First-principles data

| compound | space group | case | functional | remark | result |
|---|---|---|---|---|---|
| K2VBr3F | Immm | keeping the K2VCl3F lattice | r²SCAN+D3(BJ)-ATM | - | largest on-site spin moment 2.338 μB |
| CsNaHgSe2 | I-4m2 | - | MS1 | - | ΔH_f -0.91 eV per atom |
| GaAl3P3Sb | Cm | - | PBEsol | doubtful: the gap is so narrow that the bands may be inverted | effective mass of electrons 0.16 m_e |
| MgAc2O4 | I4/mmm | - | DD-RSH-CAM | - | calculated energy band gap 5.06 eV |